optB88-vdW gives the (10-10) surface of Ca3RhGa3Ge2 [P-62m] (5.9 Å film) (remark: doubtful: it includes the strain energy of another functional's geometry) a surface energy of 1.10 J/m².
HSE gives a (100)-oriented surface of tetragonal SrPt2CuGa [I-4m2] (film 4.2 angstroms in thickness) (remark: doubtful: it includes the strain energy of another functional's geometry) a surface energy of 1.02 J/m².
BEEF-vdW predicts that a sodium dopant on a niobium site (Na_Nb) in orthorhombic NbPt2 [Immm] (1 out of 9) (remark: doubtful: it includes the strain energy of another functional's geometry) has a substitution energy of 2.86 eV.
PET-OMat-S (machine-learned potential) predicts that tetragonal NiCu2Al3 [P4/mmm] (remark: without LO-TO splitting) has a highest zone-center phonon of 347 cm⁻¹.
DFT-LDA gives trigonal ordered Ca2Pb3As3O12Br0.5Cl0.5 [P-3] (remark: doubtful: it includes the strain energy of another functional's geometry) an energy of mixing from Ca2Pb3As3O12Cl and Ca2Pb3As3O12Br in the P63/m structure of 0.144 meV/atom.
r²SCAN predicts that a (11-20)-oriented surface of trigonal K2PbSnAs2 [P3m1] (film 4.2 angstroms in thickness) has a surface energy of 0.35 J/m².
MACE-MPA-0 (machine-learned potential) gives a hafnium dopant on a zirconium site (Hf_Zr) in orthorhombic ZrO2 [Pca2_1] (1 out of 8) a substitution energy of -0.59 eV.
MS1 predicts that a neutral vacant tellurium site (Va_Te) (site 6 of 8) in rhombohedral BeCd2Zn5Te8 [R3m] (relative to the pure elements, supercell of 48 atoms) (remark: doubtful: it includes the strain energy of another functional's geometry) has a formation energy of 3.32 eV.